Computed values

* Hf2TeS6 (C2/m), Pm on Te's site, in the growth that favours it most: r²SCAN+rVV10 with HSE06 band edges (remark: further charges may be stable) formation energy for E_F in the middle of the band gap 0.53 eV